Computed values

Crystal  Symmetry  System  Functional  Remark  ΔHf [eV/atom]
hexagonal YZrB4  P6/mmm, no. 191  1 + 1 superlattice  TM  -  -0.88
monoclinic CsKLi2ZrSe4  P2, no. 3  -  r²SCAN  -  -1.52
orthorhombic Mn4TlAl  Cmmm, no. 65  -  PET-OMat-S (machine-learned potential)  -  0.19
monoclinic Mg3CdO2S2  C2, no. 5  -  r2SCAN+rVV10  -  -1.92
K3BAs2  C2/c  -  BEEF-vdW  -  -0.38
Hf2MoFe  Fm-3m  -  RPA@PBEsol  doubtful: it includes the strain energy of another functional's geometry  -0.08
Ca2C  Fm-3m  -  LDA  -  0.41
Y3PtAl3Sn2  P-62m  -  GGA-PBEsol  -  -0.85
orthorhombic TiMoPtAl5  Pmm2, no. 25  -  AM05  -  -0.49
Zr4CoCu  Cmmm  -  MACE-MPA-0 (machine-learned potential)  -  -0.16
InAl2P2Sb  I-4m2  -  GGA-PBEsol  -  -0.25
monoclinic YScIn2N4  P2/m, no. 10  -  optB86b-vdW  doubtful: it includes the strain energy of another functional's geometry  -0.94